First-principles data

r2SCAN meta-GGA run on BaIr3Zn2 [No. 191] finished: principal EFG component Vzz at the Ir site = -24.0 ×10²¹ V/m², (Vxx − Vyy)/Vzz at the Ir site = 0.24
r2SCAN meta-GGA run on SrAuZn2Sn [Imm2] finished: principal EFG component Vzz at the Au site = 14.5 ×10²¹ V/m², (Vxx − Vyy)/Vzz at the Au site = 0.68
r2SCAN meta-GGA run on Fe2Pd7Pt2 [No. 2] finished: principal EFG component Vzz at the Pt site = 4.60 ×10²¹ V/m², (Vxx − Vyy)/Vzz at the Pt site = 0.60
r2SCAN meta-GGA run on Ca16PdAl12 [Cm] finished: principal EFG component Vzz at the Pd site = 11.5 ×10²¹ V/m², (Vxx − Vyy)/Vzz at the Pd site = 0.74, absolute value of eQV_zz/h at the palladium nucleus = 183 MHz, highest Pd NQR frequency = 50.5 MHz
r2SCAN meta-GGA run on Ir2WAl [No. 123] finished: principal EFG component Vzz at the Ir site = 10.6 ×10²¹ V/m², (Vxx − Vyy)/Vzz at the Ir site = 0.00, absolute value of eQV_zz/h at the iridium nucleus = 209 MHz, highest Ir NQR frequency = 105 MHz
r2SCAN meta-GGA run on La6SnO12 [P-1] finished: principal EFG component Vzz at the Sn site = 9.39 ×10²¹ V/m², (Vxx − Vyy)/Vzz at the Sn site = 0.16
r2SCAN meta-GGA run on Zr4Mn3Ir [No. 10] finished: principal EFG component Vzz at the Ir site = 3.48 ×10²¹ V/m², (Vxx − Vyy)/Vzz at the Ir site = 0.53, absolute value of eQV_zz/h at the iridium nucleus = 68.7 MHz, highest Ir NQR frequency = 35.9 MHz
r2SCAN meta-GGA run on AuInS2 [P2/c] finished: principal EFG component Vzz at the Au site = -43.3 ×10²¹ V/m², (Vxx − Vyy)/Vzz at the Au site = 0.01, absolute value of eQV_zz/h at the gold nucleus = 573 MHz, highest Au NQR frequency = 286 MHz
r2SCAN meta-GGA run on La2RhPt9 [No. 65] finished: principal EFG component Vzz at the Rh site = -2.90 ×10²¹ V/m², (Vxx − Vyy)/Vzz at the Rh site = 0.37
r2SCAN meta-GGA run on Pt3AgAu2 [P-3m1] finished: principal EFG component Vzz at the Au site = -2.84 ×10²¹ V/m², (Vxx − Vyy)/Vzz at the Au site = 0.00, absolute value of eQV_zz/h at the gold nucleus = 37.6 MHz, highest Au NQR frequency = 18.8 MHz
r2SCAN meta-GGA run on CsPaOsO6 [Imma] finished: principal EFG component Vzz at the Os site = -17.3 ×10²¹ V/m², (Vxx − Vyy)/Vzz at the Os site = 0.35, absolute value of eQV_zz/h at the osmium nucleus = 359 MHz, highest Os NQR frequency = 183 MHz
r2SCAN meta-GGA run on CaY2CuAu2In3 [No. 38] finished: principal EFG component Vzz at the Au site = 24.1 ×10²¹ V/m², (Vxx − Vyy)/Vzz at the Au site = 0.24